| Formula | Symmetry | Case | Method | Remark | WF [eV] |
|---|---|---|---|---|---|
| FeCo5(10-10) | P-62m | 14.8 Å film | DFT (LDA) | - | 4.3 |
| ScZn2Ga2(100) | I4/mmm | 3.9 Å film | r²SCAN+rVV10 | - | 4.1 |
| Ba6PtAs2(010) | C2/m | 9.2 Å film | rMS-RPBEl | - | 1.9 |
| ZrVTe4 | - | neutral point defect Vac_Te (next to 1 V and 2 Zr) in a sheet, 36-atom cell | DFT-HSE06 | doubtful | 5.4 |